With PBEsol, we obtain for the band of the rock of CH3 bonded to Si (mixed with the antisymmetric Si-C stretch of CH3 bonded to Si; the 3rd highest in wavenumber of 3 such; 2 modes per cell) at the reacting site before the step O-SiMe3* + HfCl4 → O-HfCl3* + SiMe3Cl (earlier: SiMe3(NMe2) binds at O-H and loses NMe2 as HNMe2) on α-cristobalite SiO2(101) with 4.9 single silanols per nm² (1.6 nm² cell) (remark: not checked against measurements; less sure, as it couples to atoms that were held; rough, from few k-points) a sum of the two in-plane components of the infrared intensity per cell of 33 km/mol.